First-principles data

3.12 cat.% La + 3.12 cat.% Sc co-doped tetragonal HfO$_2$ (P42/nmc) with compensating O vacancies on 1.56% of O sites, no applied stress, one SQS realization with cell contents Hf$_{30}$LaScO$_{63}$ by r2SCAN+rVV10 (remark: this method missed its lab check; the tetragonal cell is distorted, and is tetragonal only on average) -> mean static permittivity (at fixed strain) 29.8, lowest principal static permittivity (at fixed strain) 23.2, middle principal static permittivity (at fixed strain) 31.2, highest principal static permittivity (at fixed strain) 35.1
clean α-MoO$_3$(010) surface, ligand transfer O* + Hhfac → O-H* + hfac*, which hands hfac to a top Mo atom (originally bonded to 6 O), 1.29 nm^2 surface supercell by HSE06-D3(BJ)//r2SCAN+rVV10 (remark: not checked against measurements; the slab may be too thin) -> adsorption energy before reaction (negative if bound) -0.39 eV
4H-SiC, Cl replacing C (Cl$_\text{C}$), 4H polytype, charge 0, spin 1/2, on the hexagonal site of C, about Cs symmetry, nucleus: C with 4 Si at 1.88 to 1.89 Å, 4.38 Å from the atom with the most spin, mean of 2 alike by PBEsol on HSE06 geometries -> isotropic ¹³C hyperfine coupling a 20.9 MHz, axial ¹³C hyperfine coupling b (A∥ = a + 2b) 1.49 MHz, net spin on the atom (in its Voronoi cell) 0.016 electrons
Ga$_2$O$_3$ [C2/m], monoclinic β-gallia structure with a > c > b and β = 104°, tensile loading in the [101] direction, all other stresses zero by r²SCAN -> true tensile stress (at 1% tensile strain) 1.40 GPa, true tensile stress (at 2.5% tensile strain) 3.46 GPa, true tensile stress (at 5% tensile strain) 6.84 GPa, true tensile stress (at 7.5% tensile strain) 9.87 GPa, true tensile stress (at 8.8% tensile strain) 11.2 GPa, true tensile stress (at 10% tensile strain) 12.1 GPa
an intermediate of the gas-phase protolysis TaCl5 + N2H4 → Ta(NH2NH)Cl4 + HCl, singlet, whose only reacting bonds are the old H-N and the new Ta-N by PBE0-D3(BJ)//ωB97X-D3(BJ) (remark: not checked against measurements) -> enthalpy at 298 K relative to the separated reactants -30.3 kJ/mol
Ti$_5$Si$_3$(0001) slab with Si/Ti termination and a CH adsorbate layer, cell cross-section 1.44 nm^2 by rev-vdW-DF2 (remark: the surface itself rearranges) -> work function (9.0 per nm²) 3.77 eV, mean Bader charge per adsorbate (9.0 per nm²) -1.56 e
InPtSr [Pnma], geometry optimized at the r²SCAN level, axis convention b < a < c by LAK + Boltzmann transport with a constant mean free path (remark: the same calculation in r2SCAN missed its lab check; so anisotropic that a polycrystal's value can lie far from the mean) -> ordinary weak-field Hall coefficient at 295 K (negative if electron-like) (field along a) 3.58 ×10⁻¹⁰ m³/C, ordinary weak-field Hall coefficient at 295 K (negative if electron-like) (field along b) -5.09 ×10⁻¹⁰ m³/C, ordinary weak-field Hall coefficient at 295 K (negative if electron-like) (field along c) 2.99 ×10⁻¹⁰ m³/C, ordinary weak-field Hall coefficient at 295 K (negative if electron-like) (averaged over directions) 0.494 ×10⁻¹⁰ m³/C
low-density a-InGaZnO$_4$ model with ρ = 5.24 g·cm⁻³, In atom (bonded to 6 O at 2.05 to 2.42 Å), sample 5, generated by quenching, no defect introduced by HSE06 on r2SCAN geometries (remark: such values missed their lab check, which had only other elements; a learned potential made the glass) -> quadrupole coupling C_Q of ¹¹⁵In -283 MHz
amorphous Al$_2$O$_3$ surface with an F coverage of 7.2 nm⁻², ligand transfer F* + AlCl(CH3)2 → CH3* + AlFCl(CH3), which hands CH3 to a top Al atom (originally bonded to 2 O and 2 F), 1.11 nm^2 surface supercell by transition-state theory on HSE06-D3(BJ)//r2SCAN+rVV10 (remark: r2SCAN+rVV10 missed its lab check on barriers; a higher saddle may lie on the way; one patch of a glass that a learned potential made; the products lie above the transition state; the surface is metastable, as it has a lower form) -> log10 of the rate constant of crossing the barrier in s⁻¹ (from the adsorbed state, 150 °C) -0.2, log10 of the rate constant of crossing the barrier in s⁻¹ (from the adsorbed state, 250 °C) 2.2, log10 of the rate constant of crossing the barrier in s⁻¹ (from the adsorbed state, 350 °C) 3.9
Rh [Fm-3m], F hopping between interstitial positions by RPBE on rescaled r2SCAN geometries (remark: not checked against measurements) -> migration barrier for diffusion in three dimensions (without zero-point energy) 0.81 eV, migration barrier for diffusion in three dimensions (with zero-point energy from r2SCAN) 0.76 eV
MoO$_2$(NH$_2$)Cl on Mo/N-terminated β-Mo$_2$N(001) by rev-vdW-DF2 -> net Bader charge on the adsorbate -1.44 e, work function change on adsorption (one adsorbate per 1.08 nm²) 0.18 eV, highest harmonic wavenumber of the adsorbate 3453 cm-1
Mn-doped Σ13 (510)[001] symmetric tilt grain boundary in fcc Cu, one impurity atom per 0.98 nm² by GGA-PBEsol (remark: the same calculation in r2SCAN missed its lab check) -> segregation energy from a substitutional site in bulk Cu (negative if bound) (most stable site) -0.41 eV
dipolar dissociation (DD) channel e⁻ + WO(NH$_2$) → O⁻ + [W(NH$_2$)]⁺ + e⁻ (gas phase) by r2SCAN-D4//ωB97X-D3(BJ) (remark: not checked against measurements) -> thermochemical threshold energy at 0 K 12.86 eV
Sn_3 cluster on the clean AlN(10-10) surface, lowest-energy geometry found, no chemical reaction with the support by rev-vdW-DF2 (remark: the same calculation in r2SCAN+rVV10 missed its lab check) -> binding energy per atom against isolated adatoms (positive if bound) 0.45 eV, energy to detach one atom as an isolated adatom 0.89 eV
amorphous InGaZnO_x (In/Ga/Zn molar ratio 3/2/1), O atom (bonded to 2 In, 1 Ga and 1 Zn; 3.03 Å from the defect) at interstitial H (charge -1; as H on metal; nearest metals In at 1.9 Å, In at 2.0 Å, Ga at 2.8 Å, Ga at 3.0 Å and In at 3.5 Å) by r²SCAN (remark: not checked against measurements; a learned potential made the glass; the structure isn't a minimum in HSE06; usually not the lowest form at this charge; without the cell's charged background, about 0.2 eV higher per unit of positive charge; with the core hole its sign may differ) -> initial-state O 1s binding-energy shift (relative to its element's mean in the defect-free film) 0.19 eV, initial-state O 1s binding-energy shift (relative to the same atom without the defect) 0.03 eV
tetragonal (P42/nmc) phase of HfO$_2$ doped with Mg on 3.12% of cation sites, with 1.56% of the O sites vacant for charge compensation, no applied stress, one SQS realization with cell contents Hf$_{31}$MgO$_{63}$ by r2SCAN+rVV10 (remark: not checked against measurements; the tetragonal cell is distorted, and is tetragonal only on average; the cell is held, and may deform if free) -> mean optical permittivity 4.69
alpha-quartz SiO2 [P3221], Pd on Si's site, net spin 1 μB at charge +1 and 2 μB at charge 0 by r²SCAN (remark: the spin is unsure; a lower state was found) -> mass-weighted displacement ΔQ between the charge states (+1/0) 3.26 amu^½ Å, largest displacement of an atom between the charge states (+1/0) 0.29 Å
gaseous trimethylamine (NMe3), C atom (bonded to 3 H and N; one of 3 alike), isolated molecule by r2SCAN on r2SCAN+rVV10 geometries -> Bader charge of C (ground state) 0.34 e, Bader charge of C (with the core hole, counting its charge) -0.76 e
Co(CO)(NO)* → Co(NO)* + CO* on Co/Si-terminated CoSi(100) by harmonic transition-state theory on rev-vdW-DF2 (remark: this method missed its lab check on barriers) -> log10 of the forward rate constant in s⁻¹ (200 °C) 9.2, log10 of the forward rate constant in s⁻¹ (300 °C) 10.0, log10 of the forward rate constant in s⁻¹ (400 °C) 10.5, log10 of the backward rate constant in s⁻¹ (300 °C, per site at unit coverages) 10.7
C$_2$H$_5$(a) → CH$_3$CH(a) + H(a) on NiAl(110)-Al/Ni by optB88-vdW//rev-vdW-DF2 (remark: the same calculation in rev-vdW-DF2 missed its lab check) -> activation barrier from the adsorbed reactant 0.88 eV
interstitial Cl in a non-crystalline In-Ga-Zn mixed oxide (In:Ga:Zn = 1:3:2 by moles of metal), at a site where it rests at charge -1 as a chloride ion, with Cl bonded to Zn at 2.52 Å, Ga at 2.59 Å, Ga at 2.64 Å, In at 2.93 Å, Fermi level at the conduction band minimum, against ½Cl2 by HSE06 (remark: a learned potential made the glass; not checked against measurements; one site in one model; includes a lasting rearrangement of the glass) -> formation energy (charge -1) -1.28 eV
dissociation of Al(CH$_3$CH(CH$_2$)CH$_3$)I2* into Al(CH$_3$CH(CH$_2$)CH$_3$)I* and I* on Al-terminated Al$_3$Ta(110) by harmonic transition-state theory on optB88-vdW//rev-vdW-DF2 (remark: the same calculation in rev-vdW-DF2 missed its lab check on barriers) -> log10 of the forward rate constant in s⁻¹ (200 °C) 9.9, log10 of the forward rate constant in s⁻¹ (300 °C) 10.4, log10 of the forward rate constant in s⁻¹ (400 °C) 10.7, log10 of the backward rate constant in s⁻¹ (300 °C, per site at unit coverages) 12.1, log10 of the reaction probability per collision from the gas (300 °C) 0.0
reaction Ti(N(CH3)2)Cp(NH)* → Ti(N(CH3)2)(Cp)* + NH* on N/Ti-terminated TiN(100) by r2SCAN+rVV10//rev-vdW-DF2 (remark: this method puts whole depositions too far uphill) -> reaction energy (each species adsorbed separately) 1.97 eV
adsorbed CH$_3$Cl on the Al-terminated γ-TiAl(110) surface by optB88-vdW//rev-vdW-DF2 (remark: the same calculation in rev-vdW-DF2 missed its lab check on binding energies) -> harmonic free energy of adsorption at 10 Pa (200 °C) 0.66 eV, harmonic free energy of adsorption at 10 Pa (300 °C) 0.86 eV, harmonic free energy of adsorption at 10 Pa (400 °C) 1.05 eV
aqueous species VO(H$_2$O$_2$)(O$_2$)(H$_2$O)$_3$⁺, distorted pentagonal bipyramidal, singlet, ligand bound by 2 O and 1 OH, protonated at O and coordinated O; ligand, in any protonation state: peroxide by ωB97M-V/SMD//B3LYP-D4 with no outer waters -> lowest Wiberg bond order from V to the ligand's O 0.81, highest Wiberg bond order from V to the ligand's O 0.82, Wiberg bond order from V to the ligand's OH 0.22, Wiberg bond order from V to oxo 2.10, lowest Wiberg bond order from V to water 0.19, highest Wiberg bond order from V to water 0.35
HfSiO4 [I41/amd], interstitial F by DD-RSH-CAM (remark: a lower state may be missing; this method missed its lab check) -> transition level above valence band (+2/+1) 1.88 eV, transition level below conduction band (+2/+1) 6.99 eV, transition level above valence band (+1/-1) 3.39 eV, transition level below conduction band (+1/-1) 5.47 eV
reaction SiC* → C* + Si* on Si-terminated TaSi2(10-12) by harmonic transition-state theory on r2SCAN+rVV10//rev-vdW-DF2 (remark: the same calculation in rev-vdW-DF2 missed its lab check on barriers; the saddle has no imaginary mode on a rigid slab; the surface itself rearranges) -> log10 of the forward rate constant in s⁻¹ (200 °C) -1.6, log10 of the forward rate constant in s⁻¹ (300 °C) 1.0, log10 of the forward rate constant in s⁻¹ (400 °C) 2.8
bare (0001) face of cobalt, bis(cyclopentadienyl)cobalt adsorbed on a full inhibitor layer of bis(dimethylamino)dimethylsilane (bound by SiMe2(NMe2)2 → SiC6H17N2* + ½ H2; 0.7 per nm²), simulation cell cross-section 1.47 nm² by optB88-vdW//r2SCAN+rVV10 (remark: not checked against measurements) -> molecular adsorption energy (negative if bound) -1.19 eV
Mo(321) surface reaction step Al(CH$_3$)$_3$I(s) + MoO$_2$I(s) → Al(CH$_3$)$_2$I(s) + MoO$_2$(CH$_3$)I(s), with (s) denoting an adsorbed surface species by harmonic transition-state theory on r2SCAN+rVV10//rev-vdW-DF2 (remark: the same calculation in rev-vdW-DF2 missed its lab check on barriers; only an estimate, as no saddle converged; further bonds break past the saddle) -> log10 of the forward rate constant in s⁻¹ (200 °C, per site at unit coverages) -2.0, log10 of the forward rate constant in s⁻¹ (300 °C, per site at unit coverages) 0.4, log10 of the forward rate constant in s⁻¹ (400 °C, per site at unit coverages) 2.1, log10 of the backward rate constant in s⁻¹ (300 °C, per site at unit coverages) -10.5
Ga + Y system (two neutral atoms in free space), lowest state found, positive when the dipole vector (− to +) points toward Y by scalar-relativistic r2SCAN -> dipole moment (1.3 Å apart) 6.58 D, dipole moment (1.4 Å apart) 6.60 D, dipole moment (1.5 Å apart) 6.62 D, dipole moment (1.6 Å apart) 6.66 D, dipole moment (1.8 Å apart) 6.80 D, dipole moment (2 Å apart) 2.02 D
zinc-blende AlP, B replacing Al (B$_\text{Al}$), chemical potentials referenced to the elemental phases by r2SCAN with HSE06 band edges (remark: not checked against measurements) -> formation energy with Fermi level in mid gap 2.03 eV, most stable charge with Fermi level in mid gap 0.00 e
a regular Si-N bond near the interface of Si3N4 on the polar faces of GaN, 1.1 Å into the amorphous Si3N4 from interface 2, the N face, (000-1), of GaN against Si3N4, total charge 0, reaction: Si-N + HF → Si-F + H-N by HSE06 (remark: one path at one site in one model; the bonds that change differ from those named; may include a change elsewhere in the stack; not checked against measurements) -> energy of the initial state relative to the neutral site alone and HF in the gas -0.32 eV, energy of the transition state relative to the neutral site alone and HF in the gas 2.55 eV, energy of the final state relative to the neutral site alone and HF in the gas -0.70 eV